First-principles data

crystal	case	functional	remark	¹⁷O quadrupolar coupling constant C_Q [MHz]
low-density a-InGaZnO4 model with ρ = 5.53 g·cm⁻³	O atom (bonded to 1 In, 1 Ga and 1 Zn; 3.30 Å from the defect) at an O vacancy holding one H (charge -1; as H on metal; the missing O was bonded to 2 In and 1 Zn; nearest metals Zn at 1.7 Å, In at 1.7 Å, In at 2.3 Å, Zn at 3.2 Å and In at 3.3 Å)	LAK on r2SCAN geometries	such values missed their lab check; a learned potential made the glass; metals trap two of the electrons, and in HSE06 such forms are almost never as stable as charge +1	3.73